GeSiO4 (P21), -0.5% biaxial strain in the (001) plane; HSE06@PBE; calculated smallest direct gap: 6.098 eV
In2Te5 (I4/m); LAK; calculated smallest direct gap: 1.565 eV